DFT results

| formula | space group | case | theory | remark | result |
|---|---|---|---|---|---|
| otherwise clean Si(001)-2×1, strained by −1.5% in its plane | - | reaction H* + H* → H2(g) (recombinative desorption) at the two atoms of one dimer (Si-H and Si-H), 2.29 nm² cell | RPBE//r2SCAN+rVV10 | r2SCAN+rVV10 missed its lab check on barriers | activation barrier 2.31 eV; reverse barrier from the adsorbed products 0.66 eV |
| δ-Ni2Al3 | P-3m1 | - | r2SCAN+SOC | not checked against measurements | ρ₀λ product along a (constant mean free path approximation) 12.3 ×10⁻¹⁶ Ω m²; product of bulk resistivity and electron mean free path for current along c, with constant mean free path 20.8 ×10⁻¹⁶ Ω m²; product of bulk resistivity and electron mean free path, averaged over current directions, with constant mean free path 14.3 ×10⁻¹⁶ Ω m² |
| Al(N(CH₃)₂)(CH₃)₂* → Al(CH₃)₂* + N(CH₃)₂* on the Al-terminated γ-TiAl(110) surface | - | - | RPBE//rev-vdW-DF2 | this method puts whole depositions too far uphill | ΔE of reaction with adsorbates at infinite separation 0.27 eV |
| zinc blende carborundum | - | complex of an oxygen-on-carbon substitution and a vacancy on the silicon sublattice, 3C polytype, charge -1, spin 1/2, about Cs symmetry, nucleus: Si with 4 C at 1.88 to 1.89 Å, 4.63 Å from the atom with the most spin, mean of 2 alike | PBEsol on HSE06 geometries | not a gapped ground state in this method | net spin within the atom's Voronoi cell 0.003 electrons |
| α-cristobalite SiO₂(101) with 4.9 Q³ silanols per nm² | - | aniline adsorbed, 1.63 nm² cell | transition-state theory on optB88-vdW//r2SCAN+rVV10 | not checked against measurements | Arrhenius activation energy of molecular desorption at 250 °C 0.82 eV; decadic logarithm of the molecular desorption rate constant in s⁻¹ at 150 °C 7.6; decadic logarithm of the molecular desorption rate constant in s⁻¹ at 250 °C 9.5; decadic logarithm of the molecular desorption rate constant in s⁻¹ at 350 °C 10.7; decadic logarithm of the molecular desorption rate constant in s⁻¹ at 450 °C 11.6 |
| polar orthorhombic (Pca21) HfO2 with Bi on 12.5% of the cation sites and compensating vacancies on 3.12% of the O sites | - | stress-free, one quasi-random Hf28Bi4O62 cell | DFT (LDA) | not checked against measurements | calculated bandgap (counting any defect levels) 2.5 eV |
| Aurivillius-phase SBT | Cmc2₁ | gallium-on-bismuth substitution | hybrid DFT (HSE06) | - | nearest-neighbour Ga–O distance, charge state 0 1.86 angstrom; off-centre displacement of the Ga atom at charge 0 1.56 angstrom; nearest-neighbour Ga–O distance, charge state -2 2.25 angstrom; off-centre displacement of the Ga atom at charge -2 0.13 angstrom |
| wurtzite gallium(III) nitride | P6₃mc | arsenic-on-nitrogen substitution, net spin 1 μB at charge +1 and 0 μB at charge 0 | DD-r2SCAN + one-dimensional multiphonon theory with HSE06 coupling | from an extrapolated curve; near or past the s-wave limit, so it only shows fast capture; such values missed their lab check badly, and real capture can be far faster | hole capture cross section by direct multiphonon emission at room temperature for the defect in charge state 0 3.4e-14 cm² |